Computed values

r2SCAN meta-GGA predicts that Pb3ZnSe2Te2 in R3m, #160 has a volume per atom of 30.5 Å3/atom.
SevenNet-l3i5+D3(BJ) (machine-learned potential) predicts that Cd2Zn4S2TeSe3 in C2, #5 has a lowest optical phonon frequency at Γ (imaginary shown as negative) of 42.97 cm⁻¹.
r2SCAN+D3(BJ)-ATM predicts that LiLa2CuO2Se2 in P-4m2, #115 has an ε(0) of 17.2.
HSE06 hybrid DFT predicts that MgLaAg2 in R-3m, #166 has a density of states N(E) averaged over approximately EF ± 0.2 eV of 0.719 states/eV per atom and a mean magnitude of the group velocity on the Fermi surface of 5.597 10⁵ m/s.